DFT results

formula	case	functional	remark	most stable charge state from the VBM to the CBM of 4H-SiC [e]
P-on-C substitutional center near the interface of SiO₂ with the polar basal planes of 4H-SiC	1.2 Å deep in 4H-SiC from interface 1, SiO₂ on the (0001) Si face, 4-fold Si-coordinated site	TASK	one site in one model; shallow levels aren't counted	1